Calculated properties

crystal, symmetry, theory, elastic tensor component C33 [GPa], elastic tensor component C44 [GPa], polycrystalline Poisson's ratio ν (Hill average), aggregate compressional wave velocity V_P [km s⁻¹], isotropic aggregate V_S [km s⁻¹], Debye temperature Θ_D from the average sound velocity [K]
tetragonal Pd6ScTe, "P4/mmm, tetragonal", r²SCAN, 195.0, 53.78, 0.349, 4.580, 2.205, 291.7
Cs2NaBi, P63/mmc, PBEsol, 15.16, 7.05, 0.236, 2.104, 1.236, 114.0